Computed values

According to N12-SX, Mg4Hg3CdS2Se6 in Cm (uniaxial strain ε = +2% along [010]) has a calculated smallest valence-to-conduction band gap at the same k-point of 1.115 eV. According to rVV10, C4H8N2O4 in C2/m (pressure: 8 GPa) has a calculated band gap of 2.84 eV.